DFT results

Formula & System & Theory & Remark & out-of-plane electric field in the film (negative when opposite to the polarization) [MV/cm] \\
\hline
Ru/o-ZrO$_{2}$/Ru stack in short circuit ((111)-oriented Pca2_1 film, (0001)-oriented metal) & 6 cation planes thick, hcp Ru strained to fit the film, abrupt single-domain model, polarization counted from cubic fluorite, with 1/2 H added for each outermost cation at its top interface, polarized away from the top interface & RPBE on r2SCAN+rVV10 geometries & not checked against measurements & 0.9 \\
Mo/o-HfO$_{2}$/Mo stack in short circuit ((001)-oriented Pca2_1 film, (110)-oriented metal) & 8 cation planes thick, bcc Mo strained to fit the film, abrupt single-domain model, polarization counted from cubic fluorite, with 1/2 H added for each outermost cation at its top interface, polarized away from the top interface & PBEsol on r2SCAN+rVV10 geometries & not checked against measurements & 3.0 \\
parallel-plate capacitor of wurtzite-type Al$_{0.67}$Sc$_{0.33}$N(0001) with both Mo(110) plates grounded & 8 cation planes thick, ordered alloy with zigzag chains of the rarer cation, bcc Mo strained to fit the film, abrupt single-domain model, with 1 N removed and 1 O added for each outermost cation at its top interface, polarized away from the top interface & r2SCAN+rVV10 & not checked against measurements & 2.8 \\